Calculated properties

An N atom (in C6H18HfN3; bonded to 2 C and Hf) of the adsorbed product of the step O-H* + HfCp(NMe2)3 → O-Hf(NMe2)3* + CpH on hydroxylated monoclinic HfO2(-111), with 2.3 terminal OH and 2.3 bridging OH per nm² (coverage 0.76 per nm²) was studied in PBEsol ΔSCF on r2SCAN+rVV10 geometries (remark: not checked against measurements; the product may have lower forms), where its nitrogen 1s core-electron binding-energy shift relative to N bonded to 2 C and Hf in gaseous HfCp(NMe2)3, averaged over 3 such atoms equals -0.21 eV. Within PBEsol ΔSCF on HSE06 geometries, an N atom (bonded to 3 Si at 1.79 to 1.82 Å; 2.4 Å from the defect's centre; 5.0 Å into the amorphous Si3N4 from the interface at the Ga face (0001) of GaN) at an N vacancy (charge -1; 3.7 Å into the amorphous Si3N4 from the interface at the Ga face (0001) of GaN) in a stack of Si3N4 on the polar faces of GaN (remark: atoms' shifts narrowly missed their lab check; one small model of the interface; includes a wider rearrangement of the stack; atoms move off their sites; a lower structure may be missing; includes this model's interface dipole) is found to have a ΔBE(N 1s) vs. the interior average of defect-free GaN of -0.21 eV, a ΔE_init(N 1s) relative to the mean binding energy inside defect-free GaN of -0.65 eV and a final-state shift ΔE_fin(N 1s) relative to the defect-free GaN interior mean of 0.44 eV.